Simulation summary

At the transition-state theory on HSE06-D3(BJ)//r2SCAN+rVV10 level, the reaction O-H* + CoCp2 → O-Co(C5H5)* + CpH (CoCp2 = bis(cyclopentadienyl)cobalt) at a full inhibitor layer of (dimethylamino)trimethylsilane (bound by SiMe3(NMe2) + H* → SiC3H9* + C2H7N; 0.7 per nm²) on methylated a-SiO2 (SiOCH model) with 2.8 Si-CH3 and 1.4 OH per nm² (surface cell area 1.45 nm², p = 10 Pa) (remark: not checked against measurements; its electronic state is in doubt; one patch of a glass that a learned potential made; the slab may have a lower form; with estimated vibrations) shows a log10 of the net rate per site in s⁻¹, ignoring competing reactions (150 °C) of -13.2, a log10 of the net rate per site in s⁻¹, ignoring competing reactions (250 °C) of -10.7 and a log10 of the net rate per site in s⁻¹, ignoring competing reactions (350 °C) of -9.0.